First-principles data

The reaction CH2* → CH* + H* (decomposition of an adsorbed fragment; the group's H moves to a surface Ge atom that is bonded to its site) bridging neighbouring atoms of two dimers in one row (Ge and Ge) on otherwise clean Ge(001)-(2×1) surface (2.56 nm² surface cell) was studied in rev-vdW-DF2//r2SCAN+rVV10 (remark: r2SCAN+rVV10 missed its lab check on barriers; other bonds change too; the surface rearranged as it relaxed), where its reverse activation energy equals 1.93 eV.
The ligand transfer F* + AlCl(CH3)2 → CH3* + AlFCl(CH3), which hands CH3 to a top In atom (originally bonded to 6 F; already with 1 CH3 in place of as many F) on InF3 (01-12) surface (1.17 nm² surface cell) was studied in RPBE//r2SCAN+rVV10 (remark: r2SCAN+rVV10 missed its lab check on barriers; a higher saddle may lie on the way; a lower path may exist; other bonds change too; the barrier may be largely the molecule's release from another site), where its barrier for the reverse step, starting from the adsorbed products equals 2.11 eV and its maximum energy climb along the path through desorption, from any state to a later one equals 3.26 eV.
The etch step *NH2 + *NH → *N + NH3(g) (NH3 forming from NH2 and a neighbouring NH; once the site has reacted with 3 HCl) on bare (001) surface of β-Mo2N (1.44 nm² surface cell) was studied in r2SCAN+rVV10 (remark: not checked against measurements; its electronic state is in doubt; r2SCAN+rVV10's magnetism here may be an artefact; the initial surface may have a lower form; the surface is metastable, as it has a lower form), where its barrier for the reverse step, starting from the adsorbed products equals 1.69 eV.
Within HSE06-D3(BJ)//r2SCAN+rVV10, the etch step (*N)2(*NH)Si(NH2) + HCl(g) → (*N)2(*NH)SiCl + NH3(g) (HCl replacing NH2) on β-Si3N4(0001) surface with 6.0 NH2 and 6.0 NH groups per nm² (1.50 nm² surface cell) (remark: r2SCAN+rVV10 missed its lab check on barriers; a higher saddle may lie on the way; the saddle covers only a later part of the step; the saddle covers only part of the step) is found to have a barrier for the reverse step, starting from the adsorbed products of 1.59 eV.
The reaction F* + SiMe3* → SiMe3F (ligand's removal by a reducing agent's fragment; following SiMe3F → SiMe3* + F*; the grafted Si is bonded to three Co of the surface) on clean Co(0001) (0.84 nm² surface cell) was studied in r2SCAN+rVV10 (remark: not checked against measurements; a lower path may exist; its electronic state is in doubt), where its ΔE‡_rev (adsorbed products) equals 1.10 eV.
The reaction Mg(C5H5)2(g) + NH2* → NH(MgC5H5)* + C5H6(g) (exchange with a surface group; the two bonds swap partners) at a surface In atom on otherwise clean InN(10-10) (a neighbouring N bears H, 1.61 nm² cell) was studied in RPBE//r2SCAN+rVV10 (remark: not checked against measurements; a higher saddle may lie on the way; a lower path may exist; the saddle covers only a later part of the step; the saddle covers only part of the step; the surface rearranged as it relaxed), where its ΔE‡_rev (adsorbed products) equals 1.19 eV.
The ligand transfer F* + Hacac → acac* + HF, which hands acac to a top Li atom (originally bonded to 5 F) on LiF (100) surface (1.18 nm² surface cell) was studied in r2SCAN+rVV10 (remark: this method missed its lab check on barriers; a higher saddle may lie on the way; a lower path may exist; other bonds change too; the barrier may be largely the molecule's release from another site; the saddle may be that of another motion), where its barrier for the reverse step, starting from the adsorbed products equals 0.25 eV.
Within rev-vdW-DF2//r2SCAN+rVV10, the reaction WCl4* → WCl3* + Cl* (further dissociation; following WCl5 → WCl4* + Cl*; the grafted W is bonded to four Ta of the surface) on clean Ta(110) (1.23 nm² surface cell) (remark: not checked against measurements; other bonds change too; the starting surface has a lower form) is found to have a reverse activation energy of 1.67 eV.
a germanium dangling bond with three silicon neighbors near the interface between SiO2 and relaxed Si0.75Ge0.25(001) (0.5 Å into the Si0.75Ge0.25 from interface 2, total charge +1, reaction: Ge-H → bare Ge + H in a nearby bond) was studied in HISS (remark: one path at one site in one model; the products have a lower arrangement; the same calculation in HSE06 missed its lab check), where its reverse activation energy equals 0.64 eV.
Within r2SCAN+rVV10, the etch step (*Si)Si(OH)3 + H2O2(g) → *Si(OH) + Si(OH)4(g) (H2O2 breaking the last Si-Si back bond; once the site has reacted with 2 H2O) on Si(110), with one H on each top Si atom (1.25 nm² cell) (remark: this method missed its lab check on barriers; a lower path may exist; may include the relief of strain in an etched pit) is found to have a ΔE‡_rev (adsorbed products → TS) of 7.81 eV.
The reaction O-H* + BCl3 + pyridine → O-BCl2* + pyridine·HCl (first ligand exchange) on α-cristobalite SiO2(101) with a single-silanol density of 4.9 nm⁻² (1.63 nm² supercell) was studied in r2SCAN+rVV10 (remark: this method missed its lab check on barriers; a higher saddle may lie on the way; the saddle covers only a later part of the step; the saddle covers only part of the step), where its ΔE‡_rev (adsorbed products → TS) equals 0.05 eV.
Within DFT-HSE06, a regular Si-Ge bond near the interface of SiO2 on Ge(001) (0.2 Å into the amorphous SiO2 from interface 2, total charge +1, reaction: Si-H-Ge → Si-Ge + H on a nearby anion) (remark: one path at one site in one model; an end point may not be fully relaxed; more than one step, with one saddle converged; the path dips below its end; the products have a lower arrangement; not checked against measurements) is found to have a reverse activation energy of 0.82 eV.